DFT results

Within r2SCAN+rVV10, the etch step (*O)3Si(OCH3) + HCl(g) → (*O)3SiCl + CH3OH(g) (HCl replacing OCH3) on α-cristobalite SiO2(101) at a single-silanol coverage of 4.9 groups/nm² (in-plane cell area of 1.63 nm²) (remark: this method missed its lab check on barriers) is found to have an activation barrier (from the adsorbed state) of 1.21 eV, a transition-state energy (relative to the separated reactants) of 0.71 eV and a reverse barrier (from the adsorbed products) of 0.79 eV.